Li₂GeO₃ (lithium metagermanate) [P2₁2₁2₁, no. 19]
functional: r2SCAN+D3(BJ)
remark: doubtful
hole effective mass (harmonic mean over directions): 5.627 mₑ

BaSr₂In₄O₉ [R32, no. 155]
functional: PBEsol
remark: doubtful
hole effective mass (harmonic mean over directions): 1.943 mₑ